When a C atom (bonded to 2 C and F, and to Zr of the surface) of intact adsorbed hexafluorobutadiene on bare monoclinic ZrO2(-111) (coverage 0.75 per nm²) is calculated with r2SCAN+rVV10 (remark: at best metastable, as a reacted form is lower), the shortest C–C bond is 1.43 Å, the longest C–C bond length is 1.52 Å, the C-F bond distance is 1.49 Å, the C(adsorbate)-Zr(surface) bond distance is 2.46 Å and the z − z(top heavy atom of the adsorbate-free surface) is 0.9 Å.